Calculated properties

RbLaGeO4 (Pnma) was studied in r²SCAN+rVV10, where its volume equals 18 A^3/atom.
Pb6Y2HfSn2Te13(01-3) surface (P-1, #2) was studied in r²SCAN+rVV10, where its E_surf equals 0.4 J m⁻².
Within r2SCAN meta-GGA, Co6OsAl (P-6m2, #187) (remark: the magnetic order is undecided) is found to have a site magnetic moment (max.) of 1.61 Bohr magnetons, a magnetic polarization J of 1.08 T, a magnitude of the spin polarisation P at the Fermi energy of 30 % and a FM stabilisation energy against the most favourable competing order of 1 meV per magnetic atom.
Within r2SCAN meta-GGA, BaSrCaH4Br2 (P4/nmm) is found to have a formation energy of -1.3 eV per atom.
Na2HgGeO4 (C2/c, #15) was studied in a fit to the RPA's screening (on r²SCAN's bands), where its range-separation parameter of the model dielectric function equals 1.27 Å⁻¹.
Within HSE06 hybrid DFT, iron(II) molybdate (P-43m, #215) is found to have a net magnetization of 0.0 μB/atom.
Ca2RuCl6 (C2/m, #12) was studied in r²SCAN+rVV10, where its density equals 2.98 g/cm3, its energy above the lowest-energy combination of other phases equals 95 meV per atom and its cohesive energy equals 4.11 eV per atom.
Within r²SCAN+rVV10, Ti4Nb2AgHg (Pmmm, #47) is found to have a shear elastic modulus of 73 GPa and an elastic modulus of 187 GPa.